| Crystal | Space group | System | Method | Remark | Result | experiment |
|---|---|---|---|---|---|---|
| AlTaO4 | I41md | - | DFT-r2SCAN | - | formation energy -3.18 eV per atom | - |
| ThLa | P4/mmm | - | DFT-r2SCAN | - | shear elastic modulus 26 GPa; Young's modulus E 62 GPa | - |
| Y3Ba4NaH6O6 | P21/c | - | DFT-r2SCAN | - | D_calc 4.59 g/cm3; ΔE vs. competing phases 52 meV/atom; E_coh per atom 4.73 eV per atom | - |
| ScHfN | R3m | - | DFT (LDA) | - | D_calc 9.12 g/cm3; ΔE vs. competing phases 37 meV/atom; Fermi-level density of states 0.49 per eV per atom | - |
| AlIr2 | P2/m | neutral iridium monovacancy | DFT-r2SCAN | - | change in net magnetic moment per vacancy 0.00 μ_B | - |
| TiMn3N4 | P4/mmm | - | r2SCAN, Reuss's bound at 300 K | - | r2SCAN-calculated K_Reuss at room temperature 184.4 GPa | - |
| La2BC | C2/m | - | DFT-r2SCAN | - | bulk modulus K 39 GPa | - |
| Ac4GeSe3 | I4/mmm | - | DFT-r2SCAN | - | volume per atom 32.6 Å³/atom | - |
| TaNb2O12P2F | P21/c | - | r2SCAN+rVV10 | - | net spin moment 0.00 μB per atom | - |
| RhPdAuIn2 | Pmc21 | (010) surface | r2SCAN+rVV10 | - | electron work function 4.75 eV | - |
| AlPtBa | P213 | - | DFT-r2SCAN | - | shear elastic modulus 14 GPa; Young's modulus E 39 GPa | - |
| Cr2P4O13 | P21/c | - | r2SCAN+U | - | D_calc 3.19 g/cm3; ΔE vs. competing phases -2 meV/atom | - |
| La3NiBi | Pnma | (011) surface | DFT-r2SCAN | - | electron work function 2.71 eV | - |
| CdSnS2 | R-3m | - | r2SCAN+rVV10 | - | computed band gap 0.43 eV | - |
| RbTaTeO6 | Imma | (211) surface | DFT-r2SCAN | may be polar | specific surface energy 1.16 J/m² | - |
| BaNaB6Se | C2221 | - | DFT-r2SCAN | - | formation energy -0.64 eV per atom | - |
| CrB-type scandium monosilicide | Cmcm | - | DFT-PBEsol | - | formation energy -0.91 eV per atom | - |
| Ti3In2Sn | P4/mmm | - | DFT-r2SCAN | - | net spin moment 0.00 μB per atom | - |
| dirhodium trioxide(II) | - | - | DFT-r2SCAN | - | net spin moment 0.00 μB per atom | - |
| β-silver orthovanadate | - | - | DFT-r2SCAN | - | formation energy -1.23 eV per atom | - |
| Nd7B8C8TeSeS3 | Aea2 | - | r2SCAN+rVV10 | 4f levels left out | computed band gap 0.00 eV | - |
| PtPd3Sb4 | P2/m | (110) surface plane | RPBE | on (110), next to Pd and Pt | RPBE activation energy for H2 dissociation from the gas phase 0.73 eV; H2 dissociation TS energy (RPBE) 0.73 eV | - |
| divanadium pentoxide | P21/m | - | r2SCAN+rVV10 | - | D_calc 3.54 g/cm3; ΔE vs. competing phases 47 meV/atom; E_coh per atom 5.90 eV per atom | V2O5 (Pmmn): density = 3.35 g/cm³ (298 K); V2O5 (orthorhombic, Pmmn): cohesive energy = 3802 kJ/mol (atomization energy at 0 K) |
| Ca2MgTe3 | P63/mcm | - | r2SCAN+rVV10 | - | formation energy -1.57 eV per atom | - |